| crystal | space group | experiment | method | remark | result |
|---|---|---|---|---|---|
| GdTiTaO6 | No. 14 | - | DFT-r2SCAN | the magnetic order is undecided | largest atomic moment 6.88 μB; magnetisation 0.00 T; lead of parallel spins over the best other order -1 meV per magnetic atom |
| Ca3Mg3Te2O12 | R3 | - | r2SCAN+rVV10 | - | volume 12 Å³/atom |
| Rb2PbO3 | No. 62 | - | DFT-r2SCAN | - | formation energy -1.3 eV/atom |
| ReAu5Bi3Sb3As6(10-11) surface | No. 147 | - | the study of adsorption in HSE06+D4 (starting from r2SCAN's structures) | - | adsorption energy of COOH by HSE06+D4 -0.77 eV |
| Li4Pt21Cu14 | No. 12 | - | DFT-r2SCAN | - | formation energy -0.3 eV/atom |
| Rb2PbS3(20-1) surface | No. 12 | - | DFT-r2SCAN | perhaps lowered by a distortion | surface energy 0.2 J/m2 |
| Fe3Si4O10(OH)2 | No. 1 | Fe3Si4O10(OH)2 (minnesotaite): density 3.01 g/cm³ (specific gravity) | r2SCAN+U+rVV10 | - | density 3.41 g/cm³; energy above competing phases -5 meV/atom |
| GeSb2Te5 | C2/m | - | r2SCAN+rVV10 | - | shear modulus 8 GPa; Young's modulus 22 GPa |
| Pm2Zr2O7 | Ama2 | - | DFT-r2SCAN | - | formation energy -3.8 eV/atom |
| K3ZnW2O9 | No. 67 | - | r2SCAN+U | - | density 4.04 g/cm³; energy above competing phases 177 meV/atom |
| NaTaSe2(10-12) surface | No. 194 | - | DFT-r2SCAN | - | surface energy 0.6 J/m2 |
| Mg2(O2)Cl2 | P-3m1 | - | DFT-HSE06 | - | calculated least direct gap 5.39 eV |
| NaHf2RuO7 | No. 63 | - | DFT-r2SCAN | - | magnetic moment 0.0 μB/atom |
| Zr2Ta2C3As | No. 194 | - | DFT-PBEsol | - | shear modulus 148 GPa; Young's modulus 367 GPa |
| Rb2CoTe3O12 | R-3m | - | r2SCAN+U | - | largest atomic moment 0.99 μB; magnetisation 0.00 T; lead of parallel spins over the best other order -2 meV per magnetic atom |
| Na2Y2BiTe2 | No. 164 | - | r2SCAN+rVV10 | - | volume 30 Å³/atom |